1. β-Si3N4(0001) with 6.0 OH and 6.0 NH per nm², reaction C3H9OSi* + H* → C3H10OSi at a full inhibitor layer of (dimethylamino)trimethylsilane (bound by SiMe3(NMe2) + H* → SiC3H9* + C2H7N; 2.0 per nm²), 1.50 nm² cell: transition-state theory on r2SCAN+rVV10 (remark: this method missed its lab check on layers' densities and losses; no saddle was found; the product isn't quite the equation's; the slab has a lower form) log10 of net reaction events per site per second at 150 °C, disregarding competing reactions -31.3, log10 of net reaction events per site per second at 250 °C, disregarding competing reactions -21.7, log10 of net reaction events per site per second at 350 °C, disregarding competing reactions -15.1, log10 of net reaction events per site per second at 450 °C, disregarding competing reactions -10.4
2. Cl substituting for Si at the coincidence interface of tetragonal MoSi2(110) with Ti(0001), solute coverage 1 atom per 0.71 nm², 4:9 coincidence cell, 0.1° rotation, Ti strained 2.8% and 2.5%: r2SCAN (remark: not checked against measurements; an idealized interface, with no sites tried inside the Ti; a lower structure may exist; a lower, rearranged form isn't counted) E$_{seg}$ at the most stable segregation site, relative to a substitutional site in bulk MoSi$_{2}$ (negative if bound) -2.11 eV
3. isolated Nb atom on a suspended pristine 1T-HfS$_{2}$ monolayer, transition-state structure for through-plane migration across the sheet: r2SCAN+rVV10 vertical distance from the sheet midplane 0.35 Å, Bader charge of Nb 1.23 e, Hirshfeld moment on Nb 0.64 μB, net spin magnetization 1 μB, distance of closest approach between Nb and S atoms 2.36 Å, distance of closest approach between Nb and Hf atoms 2.69 Å
4. Si(100)-(2×1) with the dangling bond of every dimer atom saturated by one Cl, surface Si atom (bonded to Cl and 2 Si, and to O of the adsorbate; 1.9 Å below the adsorbate-free surface's top heavy atom) beside reacted EtCOOH (inserted into a surface Si-Si bond), surface coverage 0.85 nm⁻²: r2SCAN on r2SCAN+rVV10 geometries (remark: other products may be lower) initial-state Bader charge of Si (no core hole) 1.36 e, final-state partial charge on Si from Bader analysis, including the charge of the core hole 0.63 e
5. monoclinic ZrO2 (P21/c), vacancy of Zr, net spin 1 μB at charge -1 and 0 μB at charge -2, in a metastable form at charge -1: r2SCAN (remark: one charge is never the lowest (negative U); such values missed their lab check) effective phonon energy ħΩ in charge state -1, along the -1/-2 configuration coordinate 25 meV, relaxation energy in charge state -2, from the equilibrium geometry of charge state -1 1.44 eV, mean number of phonons emitted (Huang–Rhys factor) on relaxing in charge state -2 from the charge -1 geometry 39, effective phonon energy ħΩ in charge state -2, along the -1/-2 configuration coordinate 32 meV, emission FWHM at 0 K for electron capture in charge state -1 0.51 eV
6. otherwise H-covered Ge(001) with a (2×1) reconstruction, reaction PH3(g) → PH2* + H* (dissociative adsorption; PH2 goes to the Ge atom and H to the Sn atom) at the two atoms of one dimer (bare Ge and bare Sn), in-plane supercell area 2.56 nm²: rev-vdW-DF2//r2SCAN+rVV10 (remark: r2SCAN+rVV10 missed its lab check on barriers) activation barrier relative to the adsorbed state 1.03 eV, ΔE$_{TS}$ with reactants at infinite separation as reference 0.19 eV, backward reaction barrier 1.16 eV
7. oxidative reaction between the HO$_{2}$⁻ ion and the Si–H bond of Si(GeH$_{3}$)(SiH$_{3}$)$_{2}$–H (model cluster for SiGe) in aqueous medium, 1 M etchant, +3 explicit H2O, multi-step oxidation: ωB97M-V/SMD//B3LYP-D4 (remark: this method missed its lab check) ΔE$_{el}$(separated reactants → reactant complex) -32.3 kJ/mol, relative electronic energy of TS1 (Si–O bond forming, separated reactants = 0) -23.4 kJ/mol, relative electronic energy of the adduct intermediate (separated reactants set to zero) -40.0 kJ/mol, E$_{elec}$(PC) rel. to isolated reactants -462.2 kJ/mol
8. an adlayer of NH3 on Hf/N-terminated HfN(100), 1.03 nm² cell: optB88-vdW//rev-vdW-DF2 (remark: not checked against measurements; the program warned about an electronic state) mean adsorption energy per adsorbate at 6.8 per nm² (negative values mean binding) -1.04 eV, mean adsorption energy per adsorbate at 7.8 per nm² (negative values mean binding) -1.00 eV, mean adsorption energy per adsorbate at 8.8 per nm² (negative values mean binding) -0.92 eV, mean adsorption energy per adsorbate at 9.7 per nm² (negative values mean binding) -0.82 eV
9. isolated neutral Li–Sc atom pair, lowest-energy electronic solution found, vs. two non-interacting atoms: scalar-relativistic MP2 (remark: not checked against measurements) interatomic potential at 0.3 Å 682.5 eV, interatomic potential at 0.35 Å 474.0 eV, interatomic potential at 0.4 Å 338.7 eV, interatomic potential at 0.45 Å 249.3 eV, interatomic potential at 0.5 Å 188.9 eV, interatomic potential at 0.6 Å 116.5 eV
10. H interstitial near the interfaces of Hf$_{0.5}$Zr$_{0.5}$O$_{2}$ on SiO$_{2}$ on Si(001), 2.8 Å into the amorphous SiO2 from interface 3, the second interface of SiO2 with Hf0.5Zr0.5O2, bonded to 1 O at charge +1, bonded to 1 Si at charge -1: HSE06 (remark: one site in one model) M$_{tot}$ (spin) for charge state -1 0.00 μB, shortest bond length of the H atom, to Si, charge state -1 1.452 Å, net atomic charge on the H atom from IAO population analysis, charge state -1 -0.14 e
11. reaction IrCp(CO)2(g) + 1/6 (CH3)3CNH2(g) → Ir(s) + CpH(g) + 1/6 CH3CCH(g) + 1/6 HCN(g) + 2 CO(g): RPBE//rev-vdW-DF2 (remark: this method missed its lab check, putting depositions too far uphill) reaction energy from total electronic energies 2.05 eV, Δ$_{r}$G at 200 °C, p$_{i}$ = 1 bar for every gas 0.34 eV, Δ$_{r}$G at 300 °C, p$_{i}$ = 1 bar for every gas 0.02 eV, Δ$_{r}$G at 400 °C, p$_{i}$ = 1 bar for every gas -0.29 eV
12. Al1 Ru1 (Pm$\bar{3}$m), stretched along [211], otherwise unconstrained: r2SCAN (remark: run without spin, though a magnetic state lies lower at the highest stress; past the first instability in r2SCAN) volumetric strain at a tensile strain of 15% 7.1 %, volumetric strain at a tensile strain of 17.5% 8.0 %, volumetric strain at a tensile strain of 20% 9.0 %, volumetric strain at a tensile strain of 22.5% 10.0 %, volumetric strain at a tensile strain of 25% 10.9 %, volumetric strain at a tensile strain of 27.5% 11.7 %
13. F5 Rh1 (P2$_{1}$/c): optB88-vdW//rev-vdW-DF2 (remark: open d shells are described poorly without a U; only collinear orders in a small cell were searched) net magnetic moment per f.u. 2 μB, maximum atomic magnetic moment μ$_{max}$ 1.11 μB
14. bare TiN(100) versus amorphous Si3N4 with 4.3 NH2 and 4.3 NH per nm², initial uptake of bis(ethylcyclopentadienyl)ruthenium after the inhibitor isopropanol (100 Pa; a layer with a one-molecule gap in each cell wherever it stays), precursor at 10 Pa: transition-state theory on r2SCAN+rVV10 (no better than guessing on published processes) (remark: this method missed its lab check on sticking probabilities; first steps on ideal surfaces, not a film's selectivity; one patch of a glass that a learned potential made; the slab has a lower form; this approach missed its lab check on selectivity; uptake on Si3N4 is rough; uptake on TiN(100) is rough) log10 of the uptake rate on TiN(100) over that on Si$_{3}$N$_{4}$ at 150 °C 3.0, log10 of the uptake rate on TiN(100) over that on Si$_{3}$N$_{4}$ at 250 °C 2.5, log10 of the uptake rate on TiN(100) over that on Si$_{3}$N$_{4}$ at 350 °C 2.2
15. hydroxylated α-Al2O3(0001), with 15.3 bridging OH per nm², band of the Al-O stretch of OH bonded to two Al (mixed with the motion of the slab's own bonds; one mode per cell) at the reacting site after the step O-H* + SiMe2(NMe2)2 → O-SiMe2(NMe2)* + HNMe2, 1.4 nm² cell: PBEsol (remark: the product may have lower forms) mean length of the bonds involved in the stretch 1.822 Å
16. gas-phase ion-pair formation e⁻ + CH2=C=O → CO⁺ + CH2⁻ + e⁻, parent molecule: ketene: r2SCAN-D4//ωB97X-D3(BJ) (remark: not checked against measurements) minimum energy thermochemically required for the reaction at 0 K 16.80 eV
17. surface reaction Mo(HBr)(NH$_{2}$)Br$_{2}$(ads) → Mo(NH$_{2}$)Br$_{2}$(ads) + HBr(ads) on Mo/N-terminated β-Mo$_{2}$N(001): rev-vdW-DF2 (remark: this method puts whole depositions too far uphill) energy change of the surface reaction, each species adsorbed on its own -0.06 eV
18. dissociation step *Al(CH$_{3}$)$_{3}$Cl → *Al(CH$_{3}$)$_{2}$Cl + *CH$_{3}$ on the (110) facet of W: harmonic transition-state theory on RPBE//rev-vdW-DF2 (remark: the barrier may be far too high, as the path may not begin at the reactant's lowest pose; the path may not begin at the reactant's pose) log10 of the reverse reaction rate per site in s⁻¹ at unit coverages and 300 °C -0.4
19. alpha-quartz SiO2 (P3221), Ir on Si's site, net spin 1 μB at charge -2 and 2 μB at charge -3, in a metastable form at charge -2: HSE06 (remark: the spin is unsure; an unsure charge correction) trap level E$_{t}$ − E$_{v}$ (-2/-3) 6.64 eV, trap depth E$_{c}$ − E$_{t}$ (-2/-3) 1.18 eV
20. AlN (wurtzite), B content 8.33% of cation sites, (0001) film, equibiaxial strain +2%, one SQS realization, cell contents Al$_{44}$B$_{4}$N$_{48}$: LDA (remark: not checked against measurements) a 3.107 Å, c lattice parameter 4.813 Å
21. gas-phase dissociation Al(allyl)3⁻ (rearranged) → Al(allyl)2⁻ + allyl: ωB97M-V//ωB97X-D3(BJ) (remark: not checked against measurements) dissociation energy D_0 1.78 eV
22. solution-phase equilibrium C$_{6}$H$_{8}$O$_{7}$ + [TiO(H$_{2}$O)$_{5}$]²⁺ ⇌ [Ti(C$_{6}$H$_{7}$O$_{7}$)(OH)(H$_{2}$O)$_{3}$]²⁺ + 2 H$_{2}$O (solvent: water), ligand, in any protonation state: citrate: PBE0-D3(BJ)/SMD//B3LYP-D4 with 12 explicit outer waters (remark: not checked against measurements, and ωB97M-V/SMD's mean absolute error on binding constants is 1.8 log units) log K value for the reaction at 25 °C 2.8
23. In-Ga-Zn oxide (amorphous, 1:1:4 metal atomic ratio), In atom (bonded to 5 O; 3.78 Å from the defect) at an O vacancy (charge 0; the missing O was bonded to 1 In, 1 Ga and 1 Zn; nearest metals In at 1.9 Å, Zn at 2.0 Å, Ga at 2.0 Å, Zn at 3.2 Å and Zn at 3.3 Å): r2SCAN (remark: not checked against measurements; a learned potential made the glass; it may ionize in a larger cell; with the core hole its sign may differ) initial-state ΔBE(In 1s) vs. the In mean in the defect-free film 0.44 eV, In 1s binding energy shift in the initial-state approximation, relative to the same atom without the defect 0.27 eV
24. the gas-phase dissociative ionization e⁻ + NbF → Nb + F⁺ + 2 e⁻: PBE0-D3(BJ)//ωB97X-D3(BJ) (remark: not checked against measurements) minimum energy thermochemically required for the reaction at 0 K 23.12 eV